| compound | case | method | remark | thermochemical threshold energy at 0 K [eV] |
|---|---|---|---|---|
| gas-phase dissociative electron attachment e⁻ + SiEt(NMe2)2 → SiEt(NMe2) + NMe2⁻ | - | ωB97M-V//ωB97X-D3(BJ) | not checked against measurements | 1.67 |
| gas-phase ion-pair dissociation e⁻ + ZrCl<sub>2</sub>I → ZrCl<sub>2</sub>⁺ + I⁻ + e⁻ | - | B2GP-PLYP-D3(BJ)//ωB97X-D3(BJ) | not checked against measurements | 8.22 |
| gas-phase dissociative electron attachment e⁻ + AsH2(OEt) → AsH(OEt) + H⁻ | - | ωB97M-V//ωB97X-D3(BJ) | not checked against measurements | 2.19 |
| the gas-phase dissociative ionization e⁻ + Se(NCO)2 → Se(NCO) + NCO⁺ + 2 e⁻ | - | ωB97M-V//ωB97X-D3(BJ) | not checked against measurements | 14.11 |
| the gas-phase dissociative ionization e⁻ + ZnHMe → ZnH⁺ + CH3 + 2 e⁻ | - | r²SCAN-D4//ωB97X-D3(BJ) | not checked against measurements | 11.02 |
| the gas-phase dissociative electron attachment e⁻ + SiHF2Cl → SiHF2 + Cl⁻ | - | r²SCAN-D4//ωB97X-D3(BJ) | not checked against measurements | 1.34 |
| the gas-phase dissociative electron attachment e⁻ + GeCl(NH2) → Ge(NH2)⁻ + Cl | - | PBE0-D3(BJ)//ωB97X-D3(BJ) | not checked against measurements | 3.89 |
| formation of the CHF<sub>2</sub>⁺/C<sub>2</sub>F<sub>5</sub>⁻ ion pair in electron collisions with free CF<sub>3</sub>CF<sub>2</sub>CHF<sub>2</sub> molecules | parent molecule: 1,1,1,2,2,3,3-heptafluoropropane | r²SCAN-D4//ωB97X-D3(BJ) | not checked against measurements | 10.73 |
| gas-phase ion-pair formation e⁻ + P(tBu)Cl2 → P(tBu)Cl⁺ + Cl⁻ + e⁻ | - | PBE0-D3(BJ)//ωB97X-D3(BJ) | not checked against measurements | 7.69 |
| gas-phase ion-pair dissociation e⁻ + CF<sub>3</sub>CHO → CF<sub>2</sub>CHO⁺ + F⁻ + e⁻ | parent molecule: trifluoroacetaldehyde | PBE0-D3(BJ)//ωB97X-D3(BJ) | not checked against measurements | 10.75 |
| gas-phase dissociative ionization e⁻ + RuMe → Ru⁺ + CH3 + 2 e⁻ | - | PBE0-D3(BJ)//ωB97X-D3(BJ) | not checked against measurements; an atom's spin-orbit lowering may be too small | 9.54 |
| the gas-phase ion-pair formation e⁻ + Hnacnac → CH3NHC(CH2)CHC(CH3)NCH3⁺ (rearranged) + H⁻ + e⁻ | parent molecule: N,N'-dimethyl-2,4-pentanediimine (enamine) | ωB97M-V//ωB97X-D3(BJ) | not checked against measurements | 9.52 |
| dissociative electron ionisation of an isolated SiCl molecule into Si⁺, neutral Cl and 2 outgoing electrons | - | B2GP-PLYP-D3(BJ)//ωB97X-D3(BJ) | not checked against measurements | 12.33 |
| process GaClI(g) + e⁻ → GaCl(g) + I⁺(g) + 2e⁻ | - | ωB97M-V//ωB97X-D3(BJ) | not checked against measurements | 11.08 |
| gas-phase dissociative ionization e⁻ + 4-FC6H4NH2 → C6H5FN (SMILES [NH]c1ccc(F)cc1) + H⁺ + 2 e⁻ | parent molecule: 4-fluoroaniline | B2GP-PLYP-D3(BJ)//ωB97X-D3(BJ) | this method's mean absolute error is over its lab check's limit; spin-contaminated | 17.51 |
| OH⁻ + TaF<sub>3</sub> fragmentation channel in DEA to gaseous TaF<sub>3</sub>(OH) | - | B2GP-PLYP-D3(BJ)//ωB97X-D3(BJ) | not checked against measurements | 3.01 |
| dissociative electron attachment to gas-phase Nb(OH)4 forming OH⁻ and Nb(OH)3 | - | r²SCAN-D4//ωB97X-D3(BJ) | not checked against measurements; a ground state's spin is unsure | 3.12 |
| gas-phase electron-impact dissociative ionization e + SnCl<sub>2</sub>(CO) → SnCl(CO)⁺ + Cl + 2e | - | PBE0-D3(BJ)//ωB97X-D3(BJ) | not checked against measurements | 10.78 |
| the gas-phase dissociative electron attachment e⁻ + InMe2(SMe) → InMe(SMe)⁻ + CH3 | - | PBE0-D3(BJ)//ωB97X-D3(BJ) | not checked against measurements | 0.80 |
| the gas-phase dissociative electron attachment e⁻ + InF2(OH) → InF2⁻ + OH | - | B2GP-PLYP-D3(BJ)//ωB97X-D3(BJ) | not checked against measurements | 0.17 |
| free-electron attachment to vapor-phase GaCl<sub>3</sub>(PH<sub>3</sub>) releasing one chlorine atom and leaving GaCl<sub>2</sub>(PH<sub>3</sub>)⁻ as a loosely bound adduct of its fragments | - | r²SCAN-D4//ωB97X-D3(BJ) | not checked against measurements | 1.73 |
| gas-phase dissociative ionization e⁻ + B(iPr)Cl2 → BCl2⁺ + iPr + 2 e⁻ | - | B2GP-PLYP-D3(BJ)//ωB97X-D3(BJ) | not checked against measurements | 11.45 |
| gas-phase electron-impact dissociative ionization e + CuBr<sub>2</sub> → CuBr⁺ + Br + 2e | - | B2GP-PLYP-D3(BJ)//ωB97X-D3(BJ) | not checked against measurements; the double hybrid and the other functionals disagree | 10.85 |
| gas-phase ion-pair formation e⁻ + MoO2Cl(OEt) → MoO2Cl⁻ + OEt⁺ (rearranged) + e⁻ | - | PBE0-D3(BJ)//ωB97X-D3(BJ) | not checked against measurements; a ground state's spin is unsure | 8.00 |
| gas-phase dissociative ionization e⁻ + BCl(OtBu) → B(OtBu)⁺ (as loosely held pieces) + Cl + 2 e⁻ | - | B2GP-PLYP-D3(BJ)//ωB97X-D3(BJ) | not checked against measurements | 11.16 |
| gas-phase dissociative ionization e⁻ + SnMeCl2 → SnMeCl + Cl⁺ + 2 e⁻ | - | PBE0-D3(BJ)//ωB97X-D3(BJ) | not checked against measurements | 15.56 |
| CO⁺ + CoF(CO)<sub>2</sub> + 2e⁻ fragmentation channel of gas-phase CoF(CO)<sub>3</sub> under electron impact | - | B2GP-PLYP-D3(BJ)//ωB97X-D3(BJ) | not checked against measurements; a ground state's spin is unsure; spin-contaminated | 15.01 |
| electron-attachment-induced cleavage of vapor-phase COI<sub>2</sub> into neutral CI<sub>2</sub> and the atomic oxygen anion | - | B2GP-PLYP-D3(BJ)//ωB97X-D3(BJ) | not checked against measurements | 5.97 |
| gas-phase dissociative electron attachment e⁻ + P(OEt)2 → P(OEt)⁻ + OEt | - | ωB97M-V//ωB97X-D3(BJ) | not checked against measurements; a structure keeps a stray imaginary mode | 2.90 |
| the gas-phase dissociative ionization e⁻ + GaOCl → GaCl + O⁺ + 2 e⁻ | - | ωB97M-V//ωB97X-D3(BJ) | not checked against measurements | 16.67 |
| formation of the MoO⁺/OH⁻ ion pair in electron collisions with free MoO(OH) molecules | - | PBE0-D3(BJ)//ωB97X-D3(BJ) | not checked against measurements; a ground state's spin is unsure | 10.88 |
| gas-phase dissociative electron attachment e⁻ + AlHMe2 → AlHMe + CH3⁻ | - | ωB97M-V//ωB97X-D3(BJ) | not checked against measurements | 3.57 |